Computed values

Calculations on the (110) facet of yttrium copper oxide (YCu₃O₄) (Pm-3n) with r2SCAN meta-GGA yield an energy of adsorption of H₂O (r²SCAN meta-GGA) of -0.83 eV, an energy of adsorption of NH₃ (r²SCAN meta-GGA) of -1.31 eV and a r²SCAN relative adsorption energy ΔΔE_ads(H₂O − NH₃) of 0.486 eV.